Computed values

Within HSE06@PBE, thortveitite-type indium germanate (external pressure of 5 GPa) is found to have a calculated E_g of 3.75 eV. In the lab, In2Ge2O7 (C2/m) at ambient pressure shows a band gap of 4.43 eV.